Computed values

| formula | symmetry | system | theory | remark | result |
|---|---|---|---|---|---|
| GaN | P63mc | WZ structure, constant hydrostatic P = 8 GPa, tension ∥ [2-1-10], other σ_ij relaxed, σ and ε referenced to the hydrostatic state at P | DFT (r2SCAN) | - | length of the most stretched Ga–N bond at 12.5% tensile strain 2.001 Å; length of the most stretched Ga–N bond at 15% tensile strain 2.019 Å; length of the most stretched Ga–N bond at 17.5% tensile strain 2.038 Å; length of the most stretched Ga–N bond at 20% tensile strain 2.056 Å; length of the most stretched Ga–N bond at 22.5% tensile strain 2.072 Å; length of the most stretched Ga–N bond at 23.8% tensile strain 2.077 Å |
| W | Im-3m | Br trapped at a vacancy, Br next to 14 W | DFT (r2SCAN) | - | energy quantum of the softest of the three localised bromine vibrations with the host held fixed 9 meV; ħω_2 of Br in the frozen host (ω_1 ≤ ω_2 ≤ ω_3) 9 meV; highest of the three localised-mode energies of bromine (frozen host) 9 meV |
| the reactant complex of the gas-phase protolysis PtCl2(CO)2 + N2H4 → Pt(NH2NH)Cl(CO)2 + HCl | - | singlet | ωB97X-D3(BJ) | - | hydrogen–chlorine distance for the bond that the reaction forms 2.54 Å; H-Cl Mayer bond order (bond formed by the reaction) 0.05 |
| gas-phase ligand exchange SiH3N(CH3)2 + Zn(C2H5)2 → SiH3CH2CH3 + Zn(N(CH3)2)(C2H5) | - | - | transition-state theory with Eckart tunneling on PBE0-D3(BJ)//ωB97X-D3(BJ) | not checked against measurements | log10 k at 100 °C (high-pressure limit, k in cm³ molecule⁻¹ s⁻¹) -25.4; log10 k at 200 °C (high-pressure limit, k in cm³ molecule⁻¹ s⁻¹) -23.5; log10 k at 300 °C (high-pressure limit, k in cm³ molecule⁻¹ s⁻¹) -22.2; log10 k at 400 °C (high-pressure limit, k in cm³ molecule⁻¹ s⁻¹) -21.3 |
| BN | F-43m | Ge on B's site, charge +1, no free-carrier scattering, 1e20 defects/cm³ | HSE06 (partly with r²SCAN force constants) + T-matrix and Boltzmann transport | the same calculation in r2SCAN missed its lab check on dopants that give free carriers; from a small supercell, whose images affect the defect strongly | lattice thermal conductivity κ_L at 300 K in the mass-only approximation for defect scattering 379 W m-1 K-1 |
| the second intermediate in the aqueous cleavage of the Ge-F bond of Ge(OH)3-F by water | - | 3 further explicit waters, in pure water, associative path; at this point: adduct | ωB97M-V/SMD//B3LYP-D4 | - | Wiberg bond order (WBO) of the germanium–fluorine bond to the leaving group 0.47; IAO net charge q(Ge) of the central atom 1.77 e; IAO charge on the leaving F -0.66 e |
| Cu | Fm-3m | Mo_Cu–S_Cu defect pair, periodic simulation cell of 108 sites | RPBE on rescaled r²SCAN geometries | the same calculation in r2SCAN missed its lab check on indium's pairs in Cu and Ag; the interaction reaches far, so further shells and periodic images may matter | binding energy of the lowest-energy configuration found (positive = attractive) 0.338 eV |
| amorphous In-Ga-Zn oxide (In:Ga:Zn = 2:2:1) | - | In atom (with a share of the trapped electrons; neighbours O at 2.10, 2.15, 2.21 and 2.53 Å; nearest metal In at 2.83 Å; 4.74 Å from the defect) at interstitial H (charge -1; as a hydroxyl; nearest metals Ga at 2.4 Å, In at 2.6 Å, In at 2.7 Å, In at 3.2 Å and In at 3.2 Å) | HSE06 ΔSCF on r²SCAN geometries | not checked against measurements; a learned potential made the glass; metals trap two of the electrons, and in HSE06 such forms are almost never as stable as charge +1; includes a lasting rearrangement of the glass; without the cell's charged background, about 0.2 eV higher per unit of positive charge | E_B(In 3d) − ⟨E_B(In 3d, defect-free film)⟩ -0.57 eV |
| amorphous WO3 with 4.1 OH per nm² (a model of tungsten's native oxide) | - | reaction C4H9S* + H2 → BuSH + H* at a full inhibitor layer of butanethiol (bound by BuSH + OH* → C4H9S* + H2O; 4.1 per nm²), 1.46 nm² cell | optB88-vdW//r²SCAN+rVV10 | r2SCAN+rVV10 missed its lab check on layers' densities and losses; one patch of a glass that a learned potential made | saddle-point energy relative to the isolated reactants 1.45 eV; maximum barrier from a local minimum on the reaction path 1.46 eV; reaction energy to the adsorbed products, relative to the separated reactants 0.81 eV; E(separated products) − E(separated reactants) 1.53 eV; desorption energy E_des of the gas-phase product 0.72 eV |
| decomposition of adsorbed Co(PF3)2 to adsorbed Co(PF3) and adsorbed PF3 on the Co(0001) surface | - | - | RPBE//rev-vdW-DF2 | this method puts whole depositions too far uphill; a bond is so stretched that an adsorbate may be little more than its pieces; a ligand is bound by another atom than usual | ΔE of reaction with adsorbates at infinite separation -0.32 eV |
| Zr at the bcc Mo Σ5 (310)[001] symmetric tilt GB | - | one impurity atom per 0.78 nm² | DFT (r2SCAN) | only its sign was checked against measurements | Rice-Wang change in work of separation per solute atom, solute at its most stable site on either fracture surface (negative if embrittling) -0.85 eV; change in work of separation per unit area (solute at its most stable site on either fracture surface) -0.17 J m⁻² |
| amorphous In-Ga-Zn oxide (In:Ga:Zn = 5:1:3) | - | Zn atom (bonded to 5 O; 2.80 Å from the defect) at interstitial H (charge +1; as a hydroxyl; nearest metals In at 2.5 Å, In at 2.7 Å, Zn at 2.8 Å, In at 2.9 Å and In at 3.0 Å) | HSE06 on r²SCAN geometries | such values missed their lab check; a learned potential made the glass; the sign means little, as η is near 1 | C_Q(⁶⁷Zn) -25.6 MHz |
| elementary step CH2CHC* + * → CHCHC* + H* on Rh(211) | - | - | r²SCAN+rVV10//rev-vdW-DF2 | the same calculation in rev-vdW-DF2 missed its lab check; the slab's lower magnetic state isn't used | E_a from the adsorbed reactant 0.30 eV |
| β-Ga2O3 | C2/m | Mg dopant on a Ga site, at the Ga site with 6 O neighbors (average distance 2.00 Å), spin moment 1 μB in the 0 charge state and 0 μB in the -1 charge state | hybrid DFT (HSE06) | this level is far from its measurements; from an extrapolated curve; such values missed their lab check | Franck–Condon shift d_FC in charge state 0, from the geometry of charge state -1 1.08 eV; Huang–Rhys factor in charge state 0, starting from the geometry of charge state -1 29 |
| Si (Fd-3m) with Pb on 1.56% of the Si sites (7.7×10²⁰ cm⁻³) | - | periodic array of neutral dopants, at the undoped r2SCAN lattice, site symmetry -43m | DFT (r2SCAN) | not checked against measurements | average bond length around Pb 2.568 Å; off-centre displacement of lead 0.00 Å; mean undoped-host bond length at the substitution site 2.357 Å |
| Ge–Ge bond oxidation in Ge(GeH3)2F-GeH3 (a germanium cluster model) by H2O2 in aqueous solution | - | multistep oxidation in 1 M etchant with 3 extra explicit solvent waters | ωB97M-V/C-PCM//B3LYP-D4 | this method missed its lab check; in ωB97M-V/SMD it lies below a neighboring minimum, so is no barrier from that side | Gibbs free energy of the first transition state (Ge-O bond formation and 2 H transfers) relative to the separated reactants at 25 °C 81.7 kJ/mol |
| bare Cu2O(111) | - | ordered monolayer of the sulfonic acid C4H10O3S (R-SO3H → RSO3* + H*, R = butyl, H* on a surface anion), 4.84 molecules per nm², 3 per cell | rev-vdW-DF2 | this kind of calculation missed its lab check; such changes were mostly too negative; a non-stoichiometric surface may be more stable; not every molecule is bonded to the surface; protons moved, so the layer isn't quite the equation's product; includes a rearrangement of the surface | coating-induced work function change Δφ from the vacuum level shift under flat-band conditions -1.43 eV |
| amorphous indium gallium zinc oxide with an atomic ratio of In:Ga:Zn = 3:1:1 | - | O atom (bonded to 2 In, 1 Ga and 1 Zn; 3.69 Å from the defect) at an O vacancy (charge 0; the missing O was bonded to 2 In, 1 Ga and 1 Zn; nearest metals In at 1.4 Å, Ga at 1.7 Å, Zn at 2.5 Å, In at 2.5 Å and In at 3.7 Å) | DFT (r2SCAN) | not checked against measurements; a learned potential made the glass; with the core hole its sign may differ | initial-state O 1s core-level binding energy shift relative to the O average in the defect-free film 0.33 eV; ΔE_B(O 1s, initial state) with respect to the same site in the defect-free cell 0.10 eV |
| the gas-phase ligand exchange Pt(MeCp)(CH3)3 + Si2H6 → PtH(MeCp)(CH3)2 + CH3SiH2SiH3 | - | - | ωB97X-D3(BJ) | - | molar activation entropy from infinitely separated reactants along the singlet reaction path at 1 bar and 298 K -187.4 J/(mol K); zero-point energy of the singlet transition state relative to the separated reactants 5.3 kJ/mol |
| gas-phase ion-pair formation e⁻ + FeCpCl(CO) → FeCp(CO)⁺ + Cl⁻ + e⁻ | - | - | ωB97M-V//ωB97X-D3(BJ) | not checked against measurements; a ground state's spin is unsure | thermochemical reaction threshold ΔE(0 K) 6.80 eV |
| gas-phase reaction Mo(OMe)4 → MoH(OMe)3 + HCHO | - | - | ωB97M(2)//PBE0-D3(BJ) | not checked against measurements; a ground state's spin is unsure | ΔrH(298 K) 156.8 kJ/mol |
| ZrSi2-type HfSi2 | - | at the r2SCAN equilibrium geometry, lattice constants ordered c < a < b | LAK | - | Sharvin conductance per unit area through the (001) plane 0.423 ×10¹⁵ S/m²; Sharvin conductance per unit area through the (100) plane 0.368 ×10¹⁵ S/m²; Sharvin conductance per unit area through the (010) plane 0.224 ×10¹⁵ S/m²; Sharvin conductance per unit area through the (110) plane 0.362 ×10¹⁵ S/m²; Sharvin conductance per unit area through the (101) plane 0.391 ×10¹⁵ S/m²; Sharvin conductance per unit area through the (011) plane 0.416 ×10¹⁵ S/m² |
| H_i in amorphous InGaZnO4 generated with a cooling rate of 270 K/ps | - | q = +1, hydroxyl site: O coordinated by Zn (2.00 Å), In (2.16 Å), In (2.60 Å), next O 1.98 Å away from H | DFT (r2SCAN) | a learned potential made the glass; this method's wavenumbers just missed their lab check | O-H stretching frequency in the harmonic approximation 3517 cm-1; interatomic distance of the O–H bond 0.977 Å; Q_B(H) 0.59 e |
| gas-phase reaction AlH(CH3)Cl → Al(CH3)Cl + H | - | - | a collision-limit estimate on ωB97M-V//PBE0-D3(BJ) with Lindemann falloff | not checked against measurements | upper bound on the rate constant as log10(k/s⁻¹), 300 °C, 100 Pa N2 -16.3 |
| amorphous In-Zn oxide (In:Zn = 2:1) | - | O atom (bonded to 3 In; 3.71 Å from the defect) at interstitial H (charge +1; as a hydroxyl; nearest metals In at 2.6 Å, Zn at 2.6 Å, In at 2.7 Å, In at 3.1 Å and In at 3.2 Å) | DFT (r2SCAN) | such values missed their lab check; a learned potential made the glass; includes a lasting rearrangement of the glass | ¹⁷O NMR quadrupolar coupling parameter C_Q 4.82 MHz; EFG asymmetry parameter η 0.46 |
| gaseous FeCl2(CO)2⁻ | - | quartet, anion of: dicarbonyldichloroiron | ωB97X-D3(BJ) | - | iron–chlorine distance (centre to ligand) 2.289 Å; iron–carbon distance (centre to ligand) 1.928 Å; angle between two Fe–C bonds 87 °; θ(C–Fe–Cl) 110 °; angle between two Fe–Cl bonds 124 ° |
| shorted capacitor of wurtzite Al0.67Sc0.33N (0001) on Ti-ended TiN(111) and under Al(111) | - | 8 cation planes thick, ordered alloy with zigzag chains of the rarer cation, rock-salt TiN and fcc Al strained to fit the film, abrupt single-domain model, at the top electrode | PBEsol with a finer k-mesh on r²SCAN+rVV10 geometries | the same calculation in r2SCAN+rVV10 missed its lab check; the bottom electrode is strained by up to 5.6%; an electrode reconstructed; includes any change in the interface's bonding | Δφ_Bn on switching P from pointing toward the electrode to pointing away from it 0.03 eV |
| amorphous indium gallium zinc oxide with an atomic ratio of In:Ga:Zn = 2:1:1 | - | O atom (bonded to 4 In; to 2 In and 1 Ga without the defect; 2.58 Å from the defect) at interstitial H (charge -1; as H on metal; nearest metals Ga at 1.5 Å, In at 2.3 Å, In at 2.9 Å, In at 3.1 Å and In at 3.3 Å) | DFT (r2SCAN) | not checked against measurements; a learned potential made the glass; usually not the lowest form at this charge; includes a lasting rearrangement of the glass; without the cell's charged background, about 0.2 eV higher per unit of positive charge; with the core hole its sign may differ | initial-state O 1s core-level binding energy shift relative to the O average in the defect-free film -0.12 eV; ΔE_B(O 1s, initial state) with respect to the same site in the defect-free cell 0.19 eV |
| solution-phase reaction HF + SiHF(GeH3)2 → SiHF2(GeH3) + GeH4 (solvent: water) | - | 1 molar in pure water, molecules treated as undissociated, explicit solvent omitted | LC-ωPBE-D3(BJ)/SMD//B3LYP-D4 | checked against only a few measurements; the continuum hydrates HF too weakly | reaction free energy at 25 °C -114.4 kJ/mol |
| wz-GaN:Mg,Zr with 12.5% Mg and 12.5% Zr as percentages of all cation sites | - | zero stress, single Ga36Mg6Zr6N48 SQS, homogeneous polarization switching via the nonpolar h-BN-like phase | DFT (r2SCAN) | not checked against measurements | barrier height for polarization switching 283.5 meV per formula unit; E_reversed − E_initial (dopants fixed in place) -2.0 meV per formula unit; spontaneous polarisation along c, taken as half the switched charge 121.7 μC/cm2 |
| C54 TiSi2(001) / rock-salt TiN(001) junction | - | bottom → top, 7:15 surface cells, max. strain 1.5%, θ = 2° between close-packed rows of successive crystals, axes a < b < c | DFT (r2SCAN) | an idealized interface; a lower structure may exist | area-normalized net Bader charge of the bottom TiSi2 slab -0.2 e/nm²; net Bader charge per area of the upper TiN 0.2 e/nm² |
| wurtzite GaN doped with 8.33% La on the cation sites | - | (0001) epitaxial film, biaxial strain of +2%, alloy modelled by one Ga44La4N48 SQS, spatially uniform P reversal passing through hexagonal BN-like layers | DFT (r2SCAN) | not checked against measurements | barrier height for polarization switching 427.8 meV per formula unit; E_reversed − E_initial (dopants fixed in place) 1.3 meV per formula unit; spontaneous polarisation along c, taken as half the switched charge 118.4 μC/cm2 |